DFT results

SCAN+rVV10 gives ZrTe3 (P4/mmm, #123) a formation energy of -0.16 eV/atom.

In the lab, LiBr (rock salt, Fm-3m) at ambient pressure shows a band gap of 7.6 eV (mostly low-temperature values). GW (G₀W₀@PBE) predicts that wurtzite LiBr (P6_3mc, #186) (at 4.5 GPa) has a calculated smallest direct gap of 7.697 eV.

r2SCAN+D3(BJ) predicts that ordered P4Se0.5S2.5 (C2/m, #12) has a volume of 19.0 Å³/atom.

PET-OMat-S (machine-learned potential) predicts that Ir2CrGe (Fm-3m, #225) (remark: without LO-TO splitting) has a highest zone-center phonon frequency of 237 cm-1.